formula & space group & method & result \\
\hline
ordered AlSb$_{0.75}$As$_{0.25}$ & P$\bar{4}$3m & DFT-PBE & theoretical density 3.994 g/cm3; average nearest-neighbor distance 2.594 Å; unit cell dimension a 6.108 Å; mean distance between the aluminum site and the 4 closest atoms 2.646 Å \\
lutetium orthovanadate & P2$_1$ & DFT-PBE & mean distance between the vanadium site and the 7 closest atoms 2.082 Å \\